Within r2SCAN, Sc6CuSe2 in P-62m, #189 is found to have a bulk modulus of 80 GPa.
Within PBEsol, MgZnIn2Si2N6 in P1 is found to have a bulk modulus of 170 GPa.
Within r2SCAN, VMoSiGe3 in Cm, #8 is found to have a bulk modulus of 170 GPa.
Hg2Zn3Cd5S4Se6 in Cm, #8 was studied in Stillinger-Weber (force field), where its bulk modulus equals 63 GPa.